DFT results

Within DD-RSH-CAM, P_{S} (site 3 of 4) in orthorhombic BaAl4S7 (Pmn2_1, No. 31) (1 out of 14) is found to have a theoretical largest energy gap near the Fermi level of 2.616 eV, a theoretical occupied-unoccupied gap of 2.616 eV, a net spin magnetisation per cell of 1 μ_B and a largest on-site spin moment of 0.351 μ_B.
In_{Au} (8-fold site) in tetragonal MgAu6 (P4/mmm, No. 123) (1 out of 24) was studied in DFT-PBEsol, where its D(E) averaged from about 0.4 eV below to about 0.4 eV above E_F equals 0.289 states/eV per atom.
Within r²SCAN+SOC, trigonal PtSbSe (P3m1, No. 156) (remark: doubtful: it includes the strain energy of another functional's geometry) is found to have a formation energy of -0.37 eV/atom.
FePdPt3 (Cm) was studied in MACE-MPA-0 (machine-learned potential), where its volume per atom equals 15.0 Å³/atom.
Within rigid-ion Morse (force field), MgZn4O5 (Immm) is found to have a G_Hill of 110.9 GPa, a VRH Young's modulus of 277.6 GPa, a VRH Poisson's ratio of 0.251, a longitudinal wave speed c_L in a polycrystal of 7.088 km/s, a transverse elastic wave velocity in the polycrystal of 4.087 km/s and a Debye temperature from elastic constants of 646.0 K.
Within DFT-HSE06, trigonal Zr3CuAl3Si2 (P31m, No. 157) (remark: doubtful: the average over energy may be far from the value at the Fermi level itself, and can even change the other way) is found to have a D(E) averaged from about 0.4 eV below to about 0.4 eV above E_F of 0.275 states/eV per atom.
Within mBEEF, neutral V_{Na} in monoclinic NaAsS2 (Cc, No. 9) (32-atom supercell) is found to have a net spin magnetisation per cell of 1 μ_B and a largest on-site spin moment of 0.136 μ_B.
Within DFT-r2SCAN, hexagonal Mg2Ni3P (P6_3/mmc, No. 194) is found to have a D(E) averaged from about 0.4 eV below to about 0.4 eV above E_F of 0.476 states/eV per atom.
The (010) surface of CaO2 (Pna21) (5.4 Å film) was studied in DFT-HSE06, where its CBM depth below vacuum equals 1.14 eV.
rhombohedral Sc4Tl3InSe8 (R-3m, No. 166) was studied in DFT-PBEsol, where its Debye temperature from elastic constants equals 239.7 K.
monoclinic ordered In0.1Ga0.1Al0.8P0.8Sb0.2 (C2, No. 5) was studied in DFT-r2SCAN, where its volume per atom equals 22.5 Å³/atom.
Within DFT-HSE06, neutral V_{Cu} in monoclinic CaCuIn4 (P2_1/m, No. 11) (24-atom supercell, referenced to the pure elements) (remark: doubtful: it includes the strain energy of another functional's geometry) is found to have an energy of formation of 0.29 eV.